{"formula": "Sr3SnH2", "sg": "Cmcm", "xc": "r2SCAN+rVV10", "valence-band separation E_v1 − E_v2 [eV]": 0.16}
{"formula": "monoclinic CeRb2S4Sn", "sg": "P2/m", "xc": "r2SCAN+rVV10", "valence-band separation E_v1 − E_v2 [eV]": 1.38}
{"formula": "tetragonal Ba2BiOSbSr2", "sg": "I4mm", "xc": "r2SCAN+rVV10", "valence-band separation E_v1 − E_v2 [eV]": 0.00}
{"formula": "monoclinic ordered K1.5Li0.5HfS3", "sg": "C2/m", "xc": "DFT (r2SCAN)", "valence-band separation E_v1 − E_v2 [eV]": 0.00}
{"formula": "monoclinic DyLi2S4Y", "sg": "P2/m", "xc": "DFT (r2SCAN)", "valence-band separation E_v1 − E_v2 [eV]": 0.07}
{"formula": "rhombohedral Ca4O6Pt", "sg": "R-3c", "xc": "DFT (r2SCAN)", "valence-band separation E_v1 − E_v2 [eV]": 0.00}
{"formula": "orthorhombic Bi3InO7", "sg": "C2221", "xc": "DFT (r2SCAN)", "valence-band separation E_v1 − E_v2 [eV]": 0.00}
{"formula": "rhombohedral Li6Na2O6Pt", "sg": "R-3", "xc": "DFT (r2SCAN)", "valence-band separation E_v1 − E_v2 [eV]": 0.05}